Simulation summary

gas-phase abstraction reaction of HfF4 with CH3 to give HfF3 and CH3F by transition-state theory with Eckart tunneling on PBE0-D3(BJ)//ωB97X-D3(BJ) (remark: not checked against measurements; strong spin-orbit coupling is left out) -> log₁₀ of the second-order rate constant (cm³ molecule⁻¹ s⁻¹) in the infinite-pressure limit at 100 °C -39.2, log₁₀ of the second-order rate constant (cm³ molecule⁻¹ s⁻¹) in the infinite-pressure limit at 200 °C -33.4, log₁₀ of the second-order rate constant (cm³ molecule⁻¹ s⁻¹) in the infinite-pressure limit at 300 °C -29.6, log₁₀ of the second-order rate constant (cm³ molecule⁻¹ s⁻¹) in the infinite-pressure limit at 400 °C -26.9
exchange reaction SiF4(g) + Al(C2H5)3(g) → SiF3CH2CH3(g) + Al(C2H5)2F(g) by transition-state theory with Eckart tunneling on PBE0-D3(BJ)//ωB97X-D3(BJ) (remark: not checked against measurements) -> log₁₀ of the second-order rate constant (cm³ molecule⁻¹ s⁻¹) in the infinite-pressure limit at 100 °C -19.9, log₁₀ of the second-order rate constant (cm³ molecule⁻¹ s⁻¹) in the infinite-pressure limit at 200 °C -18.9, log₁₀ of the second-order rate constant (cm³ molecule⁻¹ s⁻¹) in the infinite-pressure limit at 300 °C -18.2, log₁₀ of the second-order rate constant (cm³ molecule⁻¹ s⁻¹) in the infinite-pressure limit at 400 °C -17.7
the gas-phase addition RuO4 + SiH4 → RuO2(SiH3O)(OH) by transition-state theory with Eckart tunneling on PW6B95-D3(BJ)//ωB97X-D3(BJ) (remark: not checked against measurements; may be far slower at low pressure) -> log₁₀ of the second-order rate constant (cm³ molecule⁻¹ s⁻¹) in the infinite-pressure limit at 100 °C -16.1, log₁₀ of the second-order rate constant (cm³ molecule⁻¹ s⁻¹) in the infinite-pressure limit at 200 °C -15.3, log₁₀ of the second-order rate constant (cm³ molecule⁻¹ s⁻¹) in the infinite-pressure limit at 300 °C -14.7, log₁₀ of the second-order rate constant (cm³ molecule⁻¹ s⁻¹) in the infinite-pressure limit at 400 °C -14.3
reaction of AlH(CH3)2 with Si2H6 to form Al(SiH3)(CH3)2 and SiH4 in the gas phase by transition-state theory with Eckart tunneling on CCSD(T)//ωB97X-D3(BJ) (remark: not checked against measurements) -> log₁₀ of the second-order rate constant (cm³ molecule⁻¹ s⁻¹) in the infinite-pressure limit at 100 °C -25.2, log₁₀ of the second-order rate constant (cm³ molecule⁻¹ s⁻¹) in the infinite-pressure limit at 200 °C -22.9, log₁₀ of the second-order rate constant (cm³ molecule⁻¹ s⁻¹) in the infinite-pressure limit at 300 °C -21.4, log₁₀ of the second-order rate constant (cm³ molecule⁻¹ s⁻¹) in the infinite-pressure limit at 400 °C -20.3
gas-phase conversion of MoOCl3 to MoOCl2I via protonolysis by HI with release of HCl by transition-state theory with Eckart tunneling on PW6B95-D3(BJ)//ωB97X-D3(BJ) (remark: the same calculation in ωB97M-V missed its lab check on rates) -> log₁₀ of the second-order rate constant (cm³ molecule⁻¹ s⁻¹) in the infinite-pressure limit at 100 °C -13.3, log₁₀ of the second-order rate constant (cm³ molecule⁻¹ s⁻¹) in the infinite-pressure limit at 200 °C -13.3, log₁₀ of the second-order rate constant (cm³ molecule⁻¹ s⁻¹) in the infinite-pressure limit at 300 °C -13.3, log₁₀ of the second-order rate constant (cm³ molecule⁻¹ s⁻¹) in the infinite-pressure limit at 400 °C -13.3
the gas-phase ligand exchange Zn(CH3)2 + SiH2Cl2 → Zn(CH3)Cl + SiH2ClCH3 by transition-state theory with Eckart tunneling on PBE0-D3(BJ)//ωB97X-D3(BJ) (remark: not checked against measurements) -> log₁₀ of the second-order rate constant (cm³ molecule⁻¹ s⁻¹) in the infinite-pressure limit at 100 °C -27.1, log₁₀ of the second-order rate constant (cm³ molecule⁻¹ s⁻¹) in the infinite-pressure limit at 200 °C -24.4, log₁₀ of the second-order rate constant (cm³ molecule⁻¹ s⁻¹) in the infinite-pressure limit at 300 °C -22.6, log₁₀ of the second-order rate constant (cm³ molecule⁻¹ s⁻¹) in the infinite-pressure limit at 400 °C -21.3
addition channel of the gas-phase WOCl4 + BH3 reaction leading to WH(BH2O)Cl4 by transition-state theory with Eckart tunneling on PBE0-D3(BJ)//ωB97X-D3(BJ) (remark: not checked against measurements; may be far slower at low pressure) -> log₁₀ of the second-order rate constant (cm³ molecule⁻¹ s⁻¹) in the infinite-pressure limit at 100 °C -12.4, log₁₀ of the second-order rate constant (cm³ molecule⁻¹ s⁻¹) in the infinite-pressure limit at 200 °C -12.5, log₁₀ of the second-order rate constant (cm³ molecule⁻¹ s⁻¹) in the infinite-pressure limit at 300 °C -12.5, log₁₀ of the second-order rate constant (cm³ molecule⁻¹ s⁻¹) in the infinite-pressure limit at 400 °C -12.5
the gas-phase ligand exchange SiF4 + Si2H6 → SiHF3 + SiH3SiH2F by transition-state theory with Eckart tunneling on ωB97M-V//ωB97X-D3(BJ) (remark: not checked against measurements) -> log₁₀ of the second-order rate constant (cm³ molecule⁻¹ s⁻¹) in the infinite-pressure limit at 100 °C -37.2, log₁₀ of the second-order rate constant (cm³ molecule⁻¹ s⁻¹) in the infinite-pressure limit at 200 °C -32.2, log₁₀ of the second-order rate constant (cm³ molecule⁻¹ s⁻¹) in the infinite-pressure limit at 300 °C -28.9, log₁₀ of the second-order rate constant (cm³ molecule⁻¹ s⁻¹) in the infinite-pressure limit at 400 °C -26.6
gas-phase reaction HCl + cyclo[OSiH2OSiH2OSiH2OSiH2] → HOSiH2OSiH2OSiH2OSiH2Cl, second reactant: a molecular model of a siloxane ring of four Si; surface modeled: silica by transition-state theory with Eckart tunneling on r²SCAN-D4//ωB97X-D3(BJ) (remark: not checked against measurements; part of the path wasn't followed, so the barrier may be higher) -> log₁₀ of the second-order rate constant (cm³ molecule⁻¹ s⁻¹) in the infinite-pressure limit at 100 °C -24.2, log₁₀ of the second-order rate constant (cm³ molecule⁻¹ s⁻¹) in the infinite-pressure limit at 200 °C -21.8, log₁₀ of the second-order rate constant (cm³ molecule⁻¹ s⁻¹) in the infinite-pressure limit at 300 °C -20.3, log₁₀ of the second-order rate constant (cm³ molecule⁻¹ s⁻¹) in the infinite-pressure limit at 400 °C -19.1
gas-phase conversion of Al(CH3)3 to Al(HCOO)(CH3)2 via protonolysis by HCOOH with release of CH4 by transition-state theory with Eckart tunneling on CCSD(T)//ωB97X-D3(BJ) (remark: the same calculation in ωB97M-V missed its lab check on rates; in ωB97M-V at 300 °C it's limited by collisions, so only an upper bound; overstated, as the saddle lies below the reactants) -> log₁₀ of the second-order rate constant (cm³ molecule⁻¹ s⁻¹) in the infinite-pressure limit at 100 °C -9.4, log₁₀ of the second-order rate constant (cm³ molecule⁻¹ s⁻¹) in the infinite-pressure limit at 200 °C -9.3, log₁₀ of the second-order rate constant (cm³ molecule⁻¹ s⁻¹) in the infinite-pressure limit at 300 °C -9.4, log₁₀ of the second-order rate constant (cm³ molecule⁻¹ s⁻¹) in the infinite-pressure limit at 400 °C -9.6
gas-phase abstraction Rh(C2H4)2(acac) + OH → Rh(CH3C(O)CHC(CH2)O)(C2H4)2 + H2O, acac: acetylacetonate by transition-state theory with Eckart tunneling on PBE0-D3(BJ)//ωB97X-D3(BJ) (remark: not checked against measurements) -> log₁₀ of the second-order rate constant (cm³ molecule⁻¹ s⁻¹) in the infinite-pressure limit at 100 °C -11.1, log₁₀ of the second-order rate constant (cm³ molecule⁻¹ s⁻¹) in the infinite-pressure limit at 200 °C -11.4, log₁₀ of the second-order rate constant (cm³ molecule⁻¹ s⁻¹) in the infinite-pressure limit at 300 °C -11.5, log₁₀ of the second-order rate constant (cm³ molecule⁻¹ s⁻¹) in the infinite-pressure limit at 400 °C -11.6
gas-phase oxidative addition RhCp + CH3OH → RhH(CH3O)Cp by transition-state theory with Eckart tunneling on ωB97M-V//ωB97X-D3(BJ) (remark: this method missed its lab check on rates; needs a change of spin, so may be far slower; may be far slower at low pressure) -> common logarithm of the limiting high-pressure second-order rate constant in cm³/(molecule·s) at 100 °C via the singlet pathway -17.4, common logarithm of the limiting high-pressure second-order rate constant in cm³/(molecule·s) at 200 °C via the singlet pathway -16.9, common logarithm of the limiting high-pressure second-order rate constant in cm³/(molecule·s) at 300 °C via the singlet pathway -16.5, common logarithm of the limiting high-pressure second-order rate constant in cm³/(molecule·s) at 400 °C via the singlet pathway -16.2
gas-phase conversion of HfF4 to HfF3I via protonolysis by HI with release of HF by transition-state theory with Eckart tunneling on PBE0-D3(BJ)//ωB97X-D3(BJ) (remark: the same calculation in ωB97M-V missed its lab check on rates) -> log₁₀ of the second-order rate constant (cm³ molecule⁻¹ s⁻¹) in the infinite-pressure limit at 100 °C -16.1, log₁₀ of the second-order rate constant (cm³ molecule⁻¹ s⁻¹) in the infinite-pressure limit at 200 °C -15.4, log₁₀ of the second-order rate constant (cm³ molecule⁻¹ s⁻¹) in the infinite-pressure limit at 300 °C -14.9, log₁₀ of the second-order rate constant (cm³ molecule⁻¹ s⁻¹) in the infinite-pressure limit at 400 °C -14.5
gas-phase reaction Hf(N(CH3)2)3Cp + SiH3NHSiH3 → Hf(N(SiH3)2)(N(CH3)2)3 + CpH, second reactant: a molecular model of an imide bridge; surface modeled: silicon nitride by transition-state theory with Eckart tunneling on r²SCAN-D4//ωB97X-D3(BJ) (remark: not checked against measurements) -> log₁₀ of the second-order rate constant (cm³ molecule⁻¹ s⁻¹) in the infinite-pressure limit at 100 °C -28.7, log₁₀ of the second-order rate constant (cm³ molecule⁻¹ s⁻¹) in the infinite-pressure limit at 200 °C -26.2, log₁₀ of the second-order rate constant (cm³ molecule⁻¹ s⁻¹) in the infinite-pressure limit at 300 °C -24.5, log₁₀ of the second-order rate constant (cm³ molecule⁻¹ s⁻¹) in the infinite-pressure limit at 400 °C -23.3
gas-phase ligand exchange Cu(Me-amd) + Si2H6 → CuH + CH3NC(CH3)N(CH3)SiH2SiH3, Me-amd: N,N'-dimethylacetamidinate by transition-state theory with Eckart tunneling on PW6B95-D3(BJ)//ωB97X-D3(BJ) (remark: not checked against measurements; overstated, as the saddle lies below the reactants; the pair may be trapped as a complex) -> log₁₀ of the second-order rate constant (cm³ molecule⁻¹ s⁻¹) in the infinite-pressure limit at 100 °C -9.6, log₁₀ of the second-order rate constant (cm³ molecule⁻¹ s⁻¹) in the infinite-pressure limit at 200 °C -9.8, log₁₀ of the second-order rate constant (cm³ molecule⁻¹ s⁻¹) in the infinite-pressure limit at 300 °C -10.2, log₁₀ of the second-order rate constant (cm³ molecule⁻¹ s⁻¹) in the infinite-pressure limit at 400 °C -10.9
oxidative addition Pt(CH3)2(CO)2(g) + H2(g) → PtH2(CH3)2(CO)2(g) by transition-state theory with Eckart tunneling on PW6B95-D3(BJ)//ωB97X-D3(BJ) (remark: the same calculation in ωB97M-V missed its lab check on rates; may be far slower at low pressure) -> log₁₀ of the second-order rate constant (cm³ molecule⁻¹ s⁻¹) in the infinite-pressure limit at 100 °C -30.0, log₁₀ of the second-order rate constant (cm³ molecule⁻¹ s⁻¹) in the infinite-pressure limit at 200 °C -26.2, log₁₀ of the second-order rate constant (cm³ molecule⁻¹ s⁻¹) in the infinite-pressure limit at 300 °C -23.8, log₁₀ of the second-order rate constant (cm³ molecule⁻¹ s⁻¹) in the infinite-pressure limit at 400 °C -22.0